Crystal	Symmetry	Method	Magnitude of e²qQ/h at the Ga site [MHz]	Position of the highest-frequency peak in the gallium NQR spectrum [MHz]
ordered SrAu2In1.5Ga0.5	P-4m2	r2SCAN meta-GGA	8.98	4.49